First-principles data

MACE-MPA-0 (machine-learned potential) gives rhombohedral ordered Mg0.2Cd0.2Zn0.6S (R3m, #160) an elastic stiffness constant C44 of 20.58 GPa, a Poisson's ratio (Voigt–Reuss–Hill average) of 0.326, a longitudinal wave velocity of the polycrystalline aggregate of 5.036 km/s, a polycrystalline transverse sound velocity of 2.562 km/s and an elastic-constant Debye temperature TD of 305.2 K.
PET-OMat-S (machine-learned potential) gives tetragonal Y2GaAlC (P4/mmm, #123) an elastic stiffness constant C44 of 65.78 GPa, a Poisson's ratio (Voigt–Reuss–Hill average) of 0.197, a longitudinal wave velocity of the polycrystalline aggregate of 5.998 km/s, a polycrystalline transverse sound velocity of 3.685 km/s and an elastic-constant Debye temperature TD of 450.5 K.
PET-MAD-S 1.6 (machine-learned potential) gives tetragonal CsAgSe (P4/nmm, #129) an elastic stiffness constant C44 of 9.87 GPa, a Poisson's ratio (Voigt–Reuss–Hill average) of 0.291, a longitudinal wave velocity of the polycrystalline aggregate of 2.543 km/s, a polycrystalline transverse sound velocity of 1.380 km/s and an elastic-constant Debye temperature TD of 146.5 K.
GGA-PBEsol predicts that TaAl3 (Pm-3m) has an elastic stiffness constant C44 of 91.20 GPa, a Poisson's ratio (Voigt–Reuss–Hill average) of 0.290, a longitudinal wave velocity of the polycrystalline aggregate of 5.603 km/s, a polycrystalline transverse sound velocity of 3.045 km/s and an elastic-constant Debye temperature TD of 404.4 K.
MACE-MPA-0 (machine-learned potential) predicts that tetragonal CaRuIrSi2 (I-4m2, #119) has an elastic stiffness constant C44 of 53.88 GPa, a Poisson's ratio (Voigt–Reuss–Hill average) of 0.259, a longitudinal wave velocity of the polycrystalline aggregate of 5.223 km/s, a polycrystalline transverse sound velocity of 2.978 km/s and an elastic-constant Debye temperature TD of 382.7 K.
PET-OMat-S (machine-learned potential) gives hexagonal AuMg5 (P-62m, #189) an elastic stiffness constant C44 of 27.78 GPa, a Poisson's ratio (Voigt–Reuss–Hill average) of 0.268, a longitudinal wave velocity of the polycrystalline aggregate of 4.325 km/s, a polycrystalline transverse sound velocity of 2.434 km/s and an elastic-constant Debye temperature TD of 296.0 K.
PET-OMat-S (machine-learned potential) predicts that tetragonal SrLiZn (P4/nmm, #129) has an elastic stiffness constant C44 of 13.77 GPa, a Poisson's ratio (Voigt–Reuss–Hill average) of 0.301, a longitudinal wave velocity of the polycrystalline aggregate of 3.217 km/s, a polycrystalline transverse sound velocity of 1.716 km/s and an elastic-constant Debye temperature TD of 188.5 K.
Stillinger-Weber (force field) gives trigonal ordered Cd0.75Hg0.25Se0.625Te0.375 (P3m1, #156) an elastic stiffness constant C44 of 21.18 GPa, a Poisson's ratio (Voigt–Reuss–Hill average) of 0.294, a longitudinal wave velocity of the polycrystalline aggregate of 3.501 km/s, a polycrystalline transverse sound velocity of 1.891 km/s and an elastic-constant Debye temperature TD of 202.3 K.
PET-OMat-S (machine-learned potential) gives tetragonal Hf2ZnNi3Al2 (P-4m2, #115) an elastic stiffness constant C44 of 51.27 GPa, a Poisson's ratio (Voigt–Reuss–Hill average) of 0.368, a longitudinal wave velocity of the polycrystalline aggregate of 4.644 km/s, a polycrystalline transverse sound velocity of 2.120 km/s and an elastic-constant Debye temperature TD of 291.9 K.
PET-OMat-S (machine-learned potential) gives tetragonal AlGa2Ge (P4/mmm, #123) an elastic stiffness constant C44 of 9.71 GPa, a Poisson's ratio (Voigt–Reuss–Hill average) of 0.393, a longitudinal wave velocity of the polycrystalline aggregate of 3.876 km/s, a polycrystalline transverse sound velocity of 1.625 km/s and an elastic-constant Debye temperature TD of 206.7 K.
PET-OMAD-S (machine-learned potential) gives rhombohedral NaSrTeI (R3m, #160) an elastic stiffness constant C44 of 8.70 GPa, a Poisson's ratio (Voigt–Reuss–Hill average) of 0.261, a longitudinal wave velocity of the polycrystalline aggregate of 2.631 km/s, a polycrystalline transverse sound velocity of 1.496 km/s and an elastic-constant Debye temperature TD of 150.4 K.
SevenNet-0 (machine-learned potential) gives trigonal Zr3Ta2AlC2 (P3m1, #156) an elastic stiffness constant C44 of 40.80 GPa, a Poisson's ratio (Voigt–Reuss–Hill average) of 0.338, a longitudinal wave velocity of the polycrystalline aggregate of 4.814 km/s, a polycrystalline transverse sound velocity of 2.380 km/s and an elastic-constant Debye temperature TD of 309.2 K.
SevenNet-0 (machine-learned potential) gives rhombohedral AgNaSn2Br6 (R3, #146) an elastic stiffness constant C44 of 2.53 GPa, a Poisson's ratio (Voigt–Reuss–Hill average) of 0.332, a longitudinal wave velocity of the polycrystalline aggregate of 1.509 km/s, a polycrystalline transverse sound velocity of 0.757 km/s and an elastic-constant Debye temperature TD of 77.80 K.
PET-OMat-S (machine-learned potential) predicts that tetragonal Ti3NbNi2 (P4/mmm, #123) has an elastic stiffness constant C44 of 49.51 GPa and a Poisson's ratio (Voigt–Reuss–Hill average) of 0.416.
EAM (force field) gives tetragonal Pt2PdAl (P4/mbm, #127) (remark: doubtful) an elastic stiffness constant C44 of 75.69 GPa, a Poisson's ratio (Voigt–Reuss–Hill average) of 0.382, a longitudinal wave velocity of the polycrystalline aggregate of 4.597 km/s, a polycrystalline transverse sound velocity of 2.008 km/s and an elastic-constant Debye temperature TD of 274.1 K.
r²SCAN predicts that cubic PtCuAl2 (Fm-3m, #225) has an elastic stiffness constant C44 of 104.0 GPa and a Poisson's ratio (Voigt–Reuss–Hill average) of 0.380.